Simulation summary

HSE06 gives ordered AlP0.2As0.8 (R3m) a theoretical bandgap of 2.11 eV.